| Formula | Space group | Method | Volume [Å³ per atom] |
|---|---|---|---|
| CsAcS2 | R-3m | DFT (PBEsol) | 33.8 |
| In3AsS3 | Cm | DFT (PBEsol) | 27.5 |